Calculated properties

[r²SCAN + T-matrix and Boltzmann transport] AlAs, Li dopant on an Al site, charge state -2, free-carrier scattering neglected, defect concentration 1 × 10²⁰ cm⁻³ (remark: this method missed its lab check on dopants that give free carriers; the defect's scattering is probably a little low; the change in the bonds probably reaches beyond the atoms calculated): relative reduction in κph (300 K) = 61 %, added lattice thermal resistivity Δ(1/κL) at 300 K = 15 m K/kW
[r²SCAN + T-matrix and Boltzmann transport] 4H-SiC, Sn dopant on a C site, 4H, C(h) site, neutral defects at 1×10²⁰ cm⁻³, directionally averaged (remark: this method missed its lab check): relative reduction in κph (300 K) = 66 %, added lattice thermal resistivity Δ(1/κL) at 300 K = 4.6 m K/kW